DFT results

When gaseous Si(NH2)(OMe)⁺ (doublet, cation of: amido(methoxo)silicon) is calculated with ωB97X-D3(BJ), the Hirshfeld charge on the Si atom is 0.77 e, the Hirshfeld charge on the amido ligand is 0.14 e, the Hirshfeld charge on the methoxo ligand is 0.09 e, the Hirshfeld spin population on the Si atom is 0.75, the Hirshfeld spin population on the amido ligand is 0.10 and the Hirshfeld spin population on the methoxo ligand is 0.15.

We ran ωB97X-D3(BJ) on gaseous SiF4⁺ (doublet, cation of: silicon tetrafluoride) and found that its Hirshfeld charge on the Si atom is 0.91 e, its least positive Hirshfeld charge on one F atom is -0.08 e, its most positive Hirshfeld charge on one F atom is 0.12 e, its Hirshfeld spin population on the Si atom is 0.00, its lowest Hirshfeld spin population on one F atom is 0.00 and its highest Hirshfeld spin population on one F atom is 0.50.

We ran ωB97X-D3(BJ) on gaseous SiH2BrI⁻ (doublet, anion of: bromoiodosilane) and found that its Hirshfeld charge on the Si atom is 0.03 e, its Hirshfeld charge on each H atom is -0.11 e, its Hirshfeld charge on the Br atom is -0.38 e, its Hirshfeld charge on the I atom is -0.43 e, its Hirshfeld spin population on the Si atom is 0.56 and its Hirshfeld spin population on each H atom is 0.03.

We ran ωB97X-D3(BJ) on gaseous Si(nPr) (name: propylsilicon) and found that its Hirshfeld charge on the Si atom is 0.11 e, its Hirshfeld charge on the propyl ligand is -0.11 e, its Hirshfeld spin population on the Si atom is 0.87 and its Hirshfeld spin population on the propyl ligand is 0.13.

When gaseous SiOI2 (name: diiodooxosilicon) is calculated with ωB97X-D3(BJ), the Hirshfeld charge on the Si atom is 0.39 e, the Hirshfeld charge on the O atom is -0.45 e and the Hirshfeld charge on each I atom is 0.03 e.

When gaseous SiHMeCl2⁺ (doublet, cation of: dichloro(methyl)silane) is calculated with ωB97X-D3(BJ), the Hirshfeld charge on the Si atom is 0.50 e, the Hirshfeld charge on the lone H on the central Si is 0.02 e, the Hirshfeld charge on the methyl ligand is 0.34 e, the Hirshfeld charge on each Cl atom is 0.07 e, the Hirshfeld spin population on the Si atom is 0.17 and the Hirshfeld spin population on the lone H on the central Si is 0.05.

When gaseous SiF2(SH) (name: difluoro(sulfanyl)silicon) is calculated with ωB97X-D3(BJ), the Hirshfeld charge on the Si atom is 0.41 e, the Hirshfeld charge on each F atom is -0.19 e, the Hirshfeld charge on the sulfanyl ligand is -0.02 e, the Hirshfeld spin population on the Si atom is 0.70, the Hirshfeld spin population on each F atom is 0.06 and the Hirshfeld spin population on the sulfanyl ligand is 0.18.

We ran ωB97X-D3(BJ) on gaseous SiMe3(vinyl) (name: vinyltrimethylsilane) and found that its Hirshfeld charge on the Si atom is 0.39 e, its Hirshfeld charge on each methyl ligand is -0.09 e and its Hirshfeld charge on the vinyl ligand is -0.11 e.

We ran ωB97X-D3(BJ) on gaseous SiCl2⁺ (doublet, cation of: silicon dichloride) and found that its Hirshfeld charge on the Si atom is 0.70 e, its Hirshfeld charge on each Cl atom is 0.15 e, its Hirshfeld spin population on the Si atom is 0.69 and its Hirshfeld spin population on each Cl atom is 0.16.

We ran ωB97X-D3(BJ) on gaseous Si(CF3)3 (name: tris(trifluoromethyl)silicon) and found that its Hirshfeld charge on the Si atom is 0.30 e, its Hirshfeld charge on each trifluoromethyl ligand is -0.10 e, its Hirshfeld spin population on the Si atom is 0.77 and its Hirshfeld spin population on each trifluoromethyl ligand is 0.07.

We ran ωB97X-D3(BJ) on gaseous SiF2Br (name: bromodifluorosilyl radical) and found that its Hirshfeld charge on the Si atom is 0.44 e, its Hirshfeld charge on each F atom is -0.18 e, its Hirshfeld charge on the Br atom is -0.07 e, its Hirshfeld spin population on the Si atom is 0.71, its Hirshfeld spin population on each F atom is 0.07 and its Hirshfeld spin population on the Br atom is 0.16.

We ran ωB97X-D3(BJ) on gaseous SiMe3(dmae)⁺ (doublet, cation of: (2-dimethylaminoethoxy)trimethylsilane) and found that its Hirshfeld charge on the Si atom is 0.45 e, its Hirshfeld charge on each methyl ligand is -0.05 e, its Hirshfeld charge on the 2-dimethylaminoethoxo ligand is 0.73 e, its Hirshfeld spin population on the Si atom is 0.00, its Hirshfeld spin population on each methyl ligand is 0 and its Hirshfeld spin population on the 2-dimethylaminoethoxo ligand is 1.

When gaseous SiF (name: fluorosilylidyne radical) is calculated with ωB97X-D3(BJ), the Hirshfeld charge on the Si atom is 0.21 e, the Hirshfeld charge on the F atom is -0.21 e, the Hirshfeld spin population on the Si atom is 0.93 and the Hirshfeld spin population on the F atom is 0.07.

When gaseous Si(OH)2 (name: dihydroxosilicon) is calculated with ωB97X-D3(BJ), the Hirshfeld charge on the Si atom is 0.29 e, the least positive Hirshfeld charge on one hydroxo ligand is -0.15 e and the most positive Hirshfeld charge on one hydroxo ligand is -0.14 e.

When gaseous Si(vinyl)3⁻ (singlet, anion of: trivinylsilicon) is calculated with ωB97X-D3(BJ), the Hirshfeld charge on the Si atom is -0.07 e, the least positive Hirshfeld charge on one vinyl ligand is -0.33 e and the most positive Hirshfeld charge on one vinyl ligand is -0.28 e.

We ran ωB97X-D3(BJ) on gaseous SiBr⁺ (singlet, cation of: bromosilylidyne radical) and found that its Hirshfeld charge on the Si atom is 0.77 e and its Hirshfeld charge on the Br atom is 0.23 e.